one Ag atom on free-standing pristine monolayer 1H-MoS2 by HSE06+rVV10 on r2SCAN+rVV10 geometries (remark: not checked against measurements) => activation energy for penetration of the sheet from the site where it lands 6.03 eV
one Zn atom on free-standing monolayer 1T-ZrS2 with one S vacancy in the upper face by HSE06+rVV10 on r2SCAN+rVV10 geometries (remark: not checked against measurements; assumes that the spin changes freely) => E_b(top→bottom) through the sheet, referenced to the landing site 1.86 eV, energy barrier for penetration through the sheet from below, measured from the landing site 0.52 eV
one Pd adatom on unsupported graphene with one missing C atom, under 2% biaxial tension by rev-vdW-DF2 on r2SCAN+rVV10 geometries (remark: not checked against measurements; leaving the opening costs more) => activation energy for penetration of the sheet from the site where it lands 2.68 eV
one Mo atom on free-standing pristine graphene, at 2% biaxial tension by RPBE on r2SCAN+rVV10 geometries (remark: not checked against measurements; assumes that the spin changes freely) => activation energy for penetration of the sheet from the site where it lands 6.13 eV
antimony adatom on freestanding polycrystalline-type graphene with a 21.8° tilt grain boundary of pentagon-heptagon (5-7) dislocations by HSE06+rVV10 on r2SCAN+rVV10 geometries (remark: not checked against measurements; assumes that the spin changes freely) => activation energy for penetration of the sheet from the site where it lands 8.36 eV
single Mo atom on unsupported pristine monolayer hexagonal BN at 6% equibiaxial tensile strain by r2SCAN+rVV10 (remark: not checked against measurements; assumes that the spin changes freely) => activation energy for penetration of the sheet from the site where it lands 3.45 eV
one W atom on free-standing monolayer 1H-WS2 with O in place of one S of the upper face by RPBE on r2SCAN+rVV10 geometries (remark: not checked against measurements; a trap on the path costs more to leave; from below, a trap on the path costs more to leave; assumes that the spin changes freely) => E_b(top→bottom) through the sheet, referenced to the landing site 2.44 eV, energy barrier for penetration through the sheet from below, measured from the landing site 2.14 eV
one K atom on free-standing graphene with a divacancy by rev-vdW-DF2 on r2SCAN+rVV10 geometries (remark: not checked against measurements) => activation energy for penetration of the sheet from the site where it lands 7.14 eV
one Sc atom on a free-standing graphene membrane from which one C atom has been removed by HSE06+rVV10 on r2SCAN+rVV10 geometries (remark: not checked against measurements; leaving the opening costs more) => activation energy for penetration of the sheet from the site where it lands 4.43 eV
single Sb atom on freestanding monolayer 1H-MoSe2 with an O_Se substitutional defect in the upper face by rev-vdW-DF2 on r2SCAN+rVV10 geometries (remark: not checked against measurements; assumes that the spin changes freely) => E_b(top→bottom) through the sheet, referenced to the landing site 4.27 eV, energy barrier for penetration through the sheet from below, measured from the landing site 4.10 eV
Co/1T-HfSe2 monolayer with one upper-face Se monovacancy (one Co atom, no substrate) by HSE06+rVV10 on r2SCAN+rVV10 geometries (remark: not checked against measurements) => E_b(top→bottom) through the sheet, referenced to the landing site 1.00 eV, energy barrier for penetration through the sheet from below, measured from the landing site 0.86 eV
Pd/1T-TiS2 monolayer with one upper-face S monovacancy (one Pd atom, no substrate) by rev-vdW-DF2 on r2SCAN+rVV10 geometries (remark: not checked against measurements; assumes that the spin changes freely) => E_b(top→bottom) through the sheet, referenced to the landing site 1.09 eV, energy barrier for penetration through the sheet from below, measured from the landing site 1.10 eV
one Na atom on a suspended 1H-MoS2 monolayer having a single upper-face S vacancy, with 4% biaxial tensile strain by HSE06+rVV10 on r2SCAN+rVV10 geometries (remark: not checked against measurements) => E_b(top→bottom) through the sheet, referenced to the landing site 4.17 eV, energy barrier for penetration through the sheet from below, measured from the landing site 4.15 eV
Sn on free-standing 1L h-BN with a single-ring hexavacancy by rev-vdW-DF2 on r2SCAN+rVV10 geometries (remark: not checked against measurements; leaving the opening costs more) => activation energy for penetration of the sheet from the site where it lands 0.03 eV
one Rh atom on a free-standing graphene membrane from which one C atom has been removed by RPBE on r2SCAN+rVV10 geometries (remark: not checked against measurements; leaving the opening costs more) => activation energy for penetration of the sheet from the site where it lands 3.86 eV
one Ni atom on a suspended 1H-MoS2 monolayer having a single upper-face S vacancy, with 6% biaxial tensile strain by HSE06+rVV10 on r2SCAN+rVV10 geometries (remark: not checked against measurements; assumes that the spin changes freely) => E_b(top→bottom) through the sheet, referenced to the landing site 0.13 eV